According to r²SCAN, the (100) Sr4InO5 surface (I4, #79) (remark: perhaps lowered by a distortion) has a surface energy σ of 0.44 J m-2.
At the r²SCAN level, the (213) copper strontium tin selenide surface (I-4, #82) (remark: may be polar) shows a surface energy σ of 0.27 J m-2.
According to r²SCAN, the (331) CoAl2 surface (Fd-3m, #227) (spin polarization neglected) has a surface energy σ of 1.98 J m-2.
According to r²SCAN, the (010) Zr3GaC surface (Cmcm, #63) has a surface energy σ of 1.90 J m-2.
At the r²SCAN level, the (10-11) Ti5Ga3Al surface (P63/mcm, #193) shows a surface energy σ of 1.84 J m-2.
At the r2SCAN+rVV10 level, the (010) potassium plumbite surface (P-1, #2) shows a surface energy σ of 0.35 J m-2.
At the r²SCAN level, the (110) surface of Gd3Ta12SbO36 (Cm) shows a surface energy σ of 1.14 J m-2.
According to r²SCAN, the (001) surface of Sc2Mg2Co (I4/mmm) has a surface energy σ of 0.83 J m-2.
At the r²SCAN level, the (210) YGa31O48 surface (P1, #1) shows a surface energy σ of 1.33 J m-2.
At the r²SCAN level, the (011) Li5Cu2Ni3O10 surface (P-1, #2) shows a surface energy σ of 1.32 J m-2.
At the r²SCAN level, the (211) lanthanum monogermanide surface (Pnma, #62) (remark: perhaps lowered by a distortion) shows a surface energy σ of 0.84 J m-2.
At the r2SCAN+rVV10 level, the (100) surface of MgCd3S4 (P-43m) shows a surface energy σ of 0.77 J m-2.
According to r²SCAN, the (210) CaIrGa3 surface (Pm-3m, #221) has a surface energy σ of 1.20 J m-2.
According to r²SCAN, the (100) MnCo5Ga2 surface (P4/mmm, #123) has a surface energy σ of 2.11 J m-2.
According to r2SCAN+rVV10, the (122) Mg4Te3S surface (Pmm2, #25) has a surface energy σ of 0.50 J m-2.
At the r²SCAN level, the (010) wurtzite-stannite Cu2CdSiSe4 surface shows a surface energy σ of 0.19 J m-2.
At the r²SCAN level, the (01-12) Nb2Be17 surface (R-3m, #166) shows a surface energy σ of 2.80 J m-2.
At the RPBE level, the (311) Fe3Sn4 surface (C2/m, #12) shows a surface energy σ of 0.79 J m-2.
At the r2SCAN+rVV10 level, the (001) surface of CuSbAs2 (I-42d) shows a surface energy σ of 0.63 J m-2.
According to r2SCAN+rVV10, the (112) Li2B2Se5 surface (Cmcm, #63) has a surface energy σ of 0.25 J m-2.
According to r²SCAN, the (011) Ag2MgSiS4 surface (Pc, #7) has a surface energy σ of 0.36 J m-2.
At the r2SCAN+rVV10 level, the (211) LaEuMg4 surface (F-43m, #216) shows a surface energy σ of 0.92 J m-2.
At the r²SCAN level, the (20-23) WMoC2 surface (P-6m2, #187) shows a surface energy σ of 3.75 J m-2.
At the r2SCAN+rVV10 level, the (11-20) Ta2Mo3Si surface (P63/mmc, #194) shows a surface energy σ of 3.00 J m-2.
According to r²SCAN, the (010) AgGaSeS surface (Cc, #9) has a surface energy σ of 0.39 J m-2.
At the r²SCAN level, the (130) Ti4MoTe4 surface (I4/m, #87) shows a surface energy σ of 0.34 J m-2.
At the r²SCAN level, the (001) CaFe2O4-type strontium yttrate surface shows a surface energy σ of 1.01 J m-2.
At the r²SCAN level, the (01-12) AgAu3S2 surface (R-3m, #166) (remark: may be polar) shows a surface energy σ of 0.83 J m-2.
At the r²SCAN level, the (100) CaLaAlO4 surface (I4mm, #107) shows a surface energy σ of 1.39 J m-2.
According to r2SCAN+rVV10, the (110) CsCl-type HfRh surface has a surface energy σ of 1.85 J m-2.
At the r²SCAN level, the (001) surface of Fe8N (I4/mmm) shows a surface energy σ of 2.38 J m-2.
At the r²SCAN level, the (3-1-21) surface of La3Au4 (R-3) shows a surface energy σ of 0.92 J m-2.